First-principles data

Calculations on the reaction Ti(N(CH3)2)CpN* + H* → TiCpN* + HN(CH3)2* on N/Ti-terminated TiN(100) with rev-vdW-DF2 (remark: the saddle is only one stage's, and another may be higher; DFT didn't follow the whole path) yield a TS Ti···N distance (bond cleavage) of 4.01 angstrom, a N-H bond length in the transition state (forming bond) of 1.03 angstrom, a ν_imag of the transition state (magnitude, slab frozen) of 121 1/cm, a net adsorbate charge at the transition state from Bader analysis of -0.38 e and a zero-point energy correction to the forward activation energy of 0.12 eV.